Simulation summary

r2SCAN+rVV10 run on bare Ru(0001), reaction TiCl4 → TiCl3* + Cl* at a full inhibitor layer of acetic acid (bound by AcOH → C2H3O2* + ½ H2; 7.6 per nm²), 1.57 nm² cell (remark: the inhibitors move aside, over an unknown barrier) finished: Ti–Cl distance of the forming or breaking bond in the activated complex = 2.91 angstrom, Cl–Ru distance of the forming or breaking bond in the activated complex = 2.62 angstrom